Calculated properties

Q: What does HISS give for an O vacancy with added 2 H near the interface of amorphous HfO2 on amorphous SiO2 (5.5 Å into the amorphous HfO2 from interface 1) (remark: one site in one model; a metastable level in HSE06; the passivant doesn't stay bonded at the defect; the same calculation in HSE06 missed its lab check)?
A: The (+4/+3) charge transition level above the VBM of amorphous HfO₂ is 4.52 eV and the (+3/+2) charge transition level above the VBM of amorphous HfO₂ is 2.39 eV.